Calculated properties

DFT-r2SCAN predicts that Ni2In-type MnCoSi (P63/mmc) has an optical dielectric constant (real part, 633 nm) of -2.6 and an ε2 at 633 nm of 21.
DFT-r2SCAN gives V4CrFe (P4/mmm) an optical dielectric constant (real part, 633 nm) of 2.7 and an ε2 at 633 nm of 26.
DFT-r2SCAN gives Ti3CoN (Cmcm) an optical dielectric constant (real part, 633 nm) of 3.7 and an ε2 at 633 nm of 21.
DFT-r2SCAN gives face-centered cubic gold an optical dielectric constant (real part, 633 nm) of -9.7 and an ε2 at 633 nm of 1.4.
DFT-r2SCAN gives Pd5Au2Te (I4/mmm) an optical dielectric constant (real part, 633 nm) of -7.6 and an ε2 at 633 nm of 23.
DFT-r2SCAN predicts that Sc6P3SeS2 (C2/m) has an optical dielectric constant (real part, 633 nm) of 4.9 and an ε2 at 633 nm of 4.2.
DFT-r2SCAN gives Th3In5 (Cmcm) an optical dielectric constant (real part, 633 nm) of -0.22 and an ε2 at 633 nm of 25.
DFT-r2SCAN predicts that SrMg3Cu (P21/m) has an optical dielectric constant (real part, 633 nm) of -16 and an ε2 at 633 nm of 13.
DFT-r2SCAN gives Mg2Cu3Ge2 (C2/m) an optical dielectric constant (real part, 633 nm) of -8.1 and an ε2 at 633 nm of 23.
DFT-r2SCAN gives RhCuIn2 (P4/mmm) an optical dielectric constant (real part, 633 nm) of 1.1 and an ε2 at 633 nm of 9.5.
DFT-r2SCAN gives Y4CuPSe2 (P2/m) an optical dielectric constant (real part, 633 nm) of 1.4 and an ε2 at 633 nm of 4.7.
DFT-r2SCAN predicts that Nb4AlC2S (P-6m2) has an optical dielectric constant (real part, 633 nm) of -4.0 and an ε2 at 633 nm of 16.
DFT-r2SCAN gives CaAg2Sn2 (C2/m) an optical dielectric constant (real part, 633 nm) of 1.1 and an ε2 at 633 nm of 12.
DFT-r2SCAN gives La3Cu4Au2 (C2/m) an optical dielectric constant (real part, 633 nm) of -11 and an ε2 at 633 nm of 6.6.
DFT-r2SCAN predicts that Ni3Zn2Al (P4/mmm) has an optical dielectric constant (real part, 633 nm) of -7.0 and an ε2 at 633 nm of 12.
DFT-r2SCAN predicts that Ca2Zn3InAl4 (P-4m2) has an optical dielectric constant (real part, 633 nm) of 4.7 and an ε2 at 633 nm of 26.
DFT-r2SCAN gives NbNiRhPt (I-4m2) an optical dielectric constant (real part, 633 nm) of 16 and an ε2 at 633 nm of 30.
DFT-r2SCAN predicts that V2MnFe (Fm-3m) has an optical dielectric constant (real part, 633 nm) of 3.7 and an ε2 at 633 nm of 20.
DFT-r2SCAN predicts that Er2Ni2Ga (Immm) has an optical dielectric constant (real part, 633 nm) of -1.5 and an ε2 at 633 nm of 18.
DFT-r2SCAN gives HfZrPt2Cu2In2 (P-4m2) an optical dielectric constant (real part, 633 nm) of 0.08 and an ε2 at 633 nm of 17.
r2SCAN+rVV10 gives Ca4Bi2Sb (I-42d) an optical dielectric constant (real part, 633 nm) of 10 and an ε2 at 633 nm of 1.0.
r2SCAN+rVV10 gives PdSnTe4 (P2/m) an optical dielectric constant (real part, 633 nm) of -20 and an ε2 at 633 nm of 22.
DFT-r2SCAN predicts that Ca3InGa3 (C2/m) has an optical dielectric constant (real part, 633 nm) of -0.60 and an ε2 at 633 nm of 20.
DFT-r2SCAN gives ordered In0.5Ga4.5Sn (P4/mmm) an optical dielectric constant (real part, 633 nm) of -50 and an ε2 at 633 nm of 22.